Computed values

GaSF, Ge substituting for Ga in a sheet, 1 in 12
functional: r²SCAN+D3(BJ)-ATM
total spin moment m$_{s}$ of the cell: 1 Bohr magnetons
maximum local spin moment: 0.179 Bohr magnetons